YAl0.25In0.75O3/SrZrO3 on KTa0.75Nb0.25O3(001) was studied in a dielectric-dependent hybrid + spin-orbit coupling, where its band offset VBM(YAl0.25In0.75O3) − VBM(SrZrO3) equals 0.476 eV, its computed bandgap of YAl0.25In0.75O3 equals 5.26 eV and its computed bandgap of SrZrO3 equals 5.90 eV.